Calculated properties

1. triclinic Ag2CsP2Se6 [P-1]: r2SCAN+rVV10 band centre from the Fermi level (filled shells, Se 4p) -2.55 eV
2. InP3O9 [Cc]: DFT-r2SCAN electron mass (at 17° from a) 0.57 m_e, electron mass (at 17° from the normal to the ab plane) 0.62 m_e, electron mass (along b) 0.63 m_e
3. tetragonal CaRuSb2 [P4/nmm]: DFT-r2SCAN field gradient Vzz (Ca) -1.48 ×10²¹ V/m², field gradient's asymmetry (Ca) 0.00, quadrupole coupling size (Ca) 1.46 MHz, highest NQR line (Ca) 0.314 MHz, field gradient Vzz (Ru) 3.23 ×10²¹ V/m², field gradient's asymmetry (Ru) 0.00
4. monoclinic GaMg2Pt2 [C2/c]: DFT-r2SCAN reflectance (450 nm) 48 %, reflectance (550 nm) 56 %, reflectance (633 nm) 56 %, reflectance (650 nm) 56 %
5. ZrTiPdAg [P4mm]: DFT-r2SCAN quadrupole coupling size (Ti) 9.46 MHz, highest NQR line (Ti) 2.03 MHz, field gradient Vzz (Pd) -8.30 ×10²¹ V/m², field gradient's asymmetry (Pd) 0.00, quadrupole coupling size (Pd) 132 MHz, highest NQR line (Pd) 39.7 MHz
6. orthorhombic AuCu5Zn6 [Cmmm]: DFT-r2SCAN absorption of a small sphere in water (400 to 700 nm) 22 μm²/μm³, absorption of a small sphere in water (700 to 1350 nm) 0.69 μm²/μm³
7. tetragonal Au6Mg [P4/mmm]: DFT-r2SCAN plasma frequency 6.34 eV, rms Fermi velocity 10.4 ×10⁵ m/s, resistivity times mean free path 13.5 ×10⁻¹⁶ Ω m², lowest plasma frequency 6.15 eV, highest plasma frequency 6.71 eV, resistivity times mean free path along best axis 12.2 ×10⁻¹⁶ Ω m²
8. orthorhombic ClInO [Pmmn]: DFT-HSE06 calculated band gap 4.0 eV